Computed values

TaZnAl2 [P4/mmm]
functional: WC
density of states within about 0.4 eV of the Fermi level: 0.443 states/eV per atom

Ga2BP3 [Cm], (010) surface, 5.4 Å film
functional: HISS
remark: doubtful: the gap is so narrow that the bands may be crossed or inverted
computed band gap: 0.10 eV

InZnScY(110) surface [F-43m], slab thickness = 5.0 Å
functional: r2SCAN+rVV10
density of states within about 0.2 eV of the Fermi level: 1.257 states/eV per atom

Sc3In3Al2N8 [P3m1], Co substituting for Al (site 2 of 2), 1 in 4
functional: PBEsol
computed widest gap near the Fermi level: 0.339 eV
computed gap between filled and empty levels: 0.000 eV

PaCs2F7(001) surface [C2/c], slab thickness = 10.4 Å
functional: r2SCAN
computed smallest direct gap: 4.630 eV

Cd7S5Se2 [I-4m2], neutral S vacancy (site 2 of 3), 28-atom cell
functional: LDA
computed widest gap near the Fermi level: 0.628 eV
computed gap between filled and empty levels: 0.628 eV

Al9CuMo2 [P312]
functional: r2SCAN
lattice constant a: 4.862 Å
lattice constant c: 8.715 Å

BaMgAu [P-62m]
functional: r2SCAN
density of states within about 0.2 eV of the Fermi level: 0.733 states/eV per atom

NiIr9Fe2 [P4/mmm], neutral Ni antisite on the Fe site (NiFe), 48-atom supercell, referenced to the pure elements
functional: r2SCAN
remark: doubtful: the cells may be in different spin or electronic states, so their differences needn't come from the stated change
defect formation energy: -4.69 eV

ordered KTa0.5Nb0.5O3 [Cm], substitutional Zr impurity at the Nb site (ZrNb), site fraction 1/4
functional: r2SCAN+D3(BJ)
remark: doubtful: the moment doesn't fit the electron count, so bands are partly filled on this k-mesh
net spin moment of the cell: 0.778 μB
largest spin moment on one atom: 0.052 μB

TiHf2NbC4 [R3m]
functional: HSE06
density of states within about 0.4 eV of the Fermi level: 0.176 states/eV per atom

Cd3SeTe2 [P-4m2], substitutional P impurity at the Te site (PTe) (site 2 of 3), site fraction 1/8
functional: HSE06
computed widest gap near the Fermi level: 1.202 eV
computed gap between filled and empty levels: 0.000 eV